{"formula": "a bilayer of SnSSe (Se-Sn-S from the bottom) on SnS2 with its upper layer shifted 7/12 of the cell's long diagonal from AbC CbA stacking", "case": "sites lettered from the bottom, anions in capitals, strained to a common lattice, AbC AcB is at 1/3", "xc": "r2SCAN+rVV10", "remark": "not checked against measurements", "stacking energy with respect to AbC AcB [meV per unit cell]": 9.68, "spacing of the atomic planes bounding the van der Waals gap [Å]": 3.206, "electrostatic potential of the top vacuum region relative to the bottom one [mV]": -264.8}
{"formula": "antiparallel bilayer of CdI2-type ZnCl2 on PtS2 midway between AbC AcB and AbC BaC stacking", "case": "atomic planes listed from the bottom, A/B/C for anions, layers strained to share one in-plane unit cell", "xc": "optB86b-vdW", "remark": "not checked against measurements", "stacking energy with respect to AbC AcB [meV per unit cell]": 13.03, "spacing of the atomic planes bounding the van der Waals gap [Å]": 3.153, "electrostatic potential of the top vacuum region relative to the bottom one [mV]": 148.3}